{"formula": "thallium(I) selenide", "sg": "P-3m1, #164", "xc": "HSE06", "cell volume per atom [Å³/atom]": 34.9}